ordered GaTe$_{0.5}$Se$_{0.5}$ in P3m1, trigonal, neutral gallium vacancy defect (Vac$_{Ga}$) (site 6 of 6), pure-element reservoirs, 36-atom supercell | DFT-LDA (remark: doubtful: it includes the strain energy of another functional's geometry) | energy of formation 1.9 eV
HfPtS$_2$Se$_2$ in P-3m1, trigonal, neutral platinum on the sulfur site (Pt$_{S}$), pure-element reservoirs, 24-atom supercell | PET-OMat-S (machine-learned potential) (remark: doubtful: it includes the strain energy of another functional's geometry) | energy of formation 1.7 eV
RuCo$_2$Ni$_3$Al$_6$ in I4mm, tetragonal, neutral nickel vacancy defect (Vac$_{Ni}$) (site 2 of 3), pure-element reservoirs, 24-atom supercell | GAM (remark: doubtful: it includes the strain energy of another functional's geometry) | energy of formation 3.1 eV
Au3Bi5Sb in P31m, neutral B interstitial, 27-atom cell, from the pure elements | DFT-LDA (remark: doubtful: it includes the strain energy of another functional's geometry) | energy of formation 1.8 eV
CaRu$_2$O$_6$ in P-31m, trigonal, neutral calcium on the ruthenium site (Ca$_{Ru}$), pure-element reservoirs, 27-atom supercell | vdW-DF2 (remark: doubtful: a missing or small moment may come from starting with too little spin, or none) | energy of formation -2.4 eV
TaMoC2 in P-3m1, neutral Ta vacancy, 36-atom cell, from the pure elements | r2SCAN meta-GGA | energy of formation 4.3 eV
LaTeO$_4$F in C2/m, monoclinic, neutral oxygen vacancy defect (Vac$_{O}$) (site 1 of 3), pure-element reservoirs, 28-atom supercell | AM05 (remark: doubtful: it includes the strain energy of another functional's geometry) | energy of formation 0.3 eV
AgSb$_3$ in R-3m, rhombohedral, neutral nitrogen in an interstitial position (N$_{i}$), supercell of 52 atoms, under antimony-rich conditions | PET-OMat-S (machine-learned potential) | energy of formation 1.8 eV
Mg$_3$CdSn$_2$O$_6$ in Pm, monoclinic, neutral oxygen vacancy defect (Vac$_{O}$) (site 4 of 6), pure-element reservoirs, 24-atom supercell | MS1 (remark: doubtful: it includes the strain energy of another functional's geometry) | energy of formation 4.9 eV
ScNi$_6$P$_4$ in P-6m2, hexagonal, neutral phosphorus vacancy defect (Vac$_{P}$) (9-fold site), pure-element reservoirs, 33-atom supercell | DFT (PBEsol) | energy of formation 2.4 eV
GaAlPAs in Pmm2, orthorhombic, neutral aluminum on the phosphorus site (Al$_{P}$), pure-element reservoirs, 32-atom supercell | HSE06 hybrid DFT (remark: doubtful: it includes the strain energy of another functional's geometry) | energy of formation 4.0 eV
Ti$_3$Nb$_3$Co$_7$ in R3m, rhombohedral, neutral cobalt vacancy defect (Vac$_{Co}$) (site 3 of 3), pure-element reservoirs, 52-atom supercell | PET-OMat-S (machine-learned potential) | energy of formation 2.1 eV
Zr$_4$InGe in P4/mcc, tetragonal, neutral indium on the zirconium site (In$_{Zr}$), pure-element reservoirs, 24-atom supercell | TM (remark: doubtful: it includes the strain energy of another functional's geometry) | energy of formation 0.8 eV
NbMnPt$_{14}$ in P4/mmm, tetragonal, neutral platinum vacancy defect (Vac$_{Pt}$) (site 2 of 5), pure-element reservoirs, 32-atom supercell | DFT (PBEsol) | energy of formation 1.0 eV
Pt$_3$TeS$_2$Se$_3$ in P3m1, trigonal, neutral platinum vacancy defect (Vac$_{Pt}$) (next to 3 Se and 3 Te), pure-element reservoirs, 36-atom supercell | HSE06+D3(BJ) (remark: doubtful: it includes the strain energy of another functional's geometry) | energy of formation 3.2 eV
TiRh$_2$Al in I4/mmm, tetragonal, neutral titanium vacancy defect (Vac$_{Ti}$), pure-element reservoirs, 32-atom supercell | PET-OMAD-S (machine-learned potential) | energy of formation 2.4 eV